Simulation summary

Ta(NtBu)(NEt2)3 adsorbed on hydroxylated anatase TiO2(001), with 4.7 terminal OH per nm², coverage 0.39 per nm², reacted: TaC16H40N4 (with H from the surface, unbound) | HSE06-D3//r²SCAN+rVV10 (remark: not checked against measurements; the real surface's reconstruction is left out; other products may be lower) | reaction energy for chemisorption from the gas, with reaction at the surface (negative = exothermic) -2.18 eV
beta-trisilicon tetranitride, Si_{N}–O_{i} complex, charge -3, on the N site with 3 Si at 1.73 to 1.74 Å, atom: N with 3 Si at 1.67 to 1.88 Å, 2.8 Å from the defect | r2SCAN meta-GGA | net Bader charge on N in the ground state -2.29 e | change in N Bader charge relative to the perfect crystal 0.02 e
clean Cu(111), ordered monolayer of the carboxylic acid C11H5F17O2 (R-COOH → RCOO* + ½ H2, R = 1H,1H,2H,2H-perfluorodecyl), 2.6 molecules per nm², 1 per cell | BEEF-vdW on rev-vdW-DF2 geometries (remark: not checked against measurements) | average reaction energy per adsorbate (uncoated surface and gas as reference, negative = favourable) -1.05 eV | bare-substrate work function 4.99 eV
intermediate species in the vapor-phase ligand exchange of Ga(CH3)3 with Al(C2H5)3 producing Ga(C2H5)(CH3)2 and Al(C2H5)2(CH3), singlet, with both the old and the new bonds | PBE0-D3(BJ)//ωB97X-D3(BJ) (remark: not checked against measurements) | relative enthalpy at 298 K (vs. separated reactants) -70.3 kJ/mol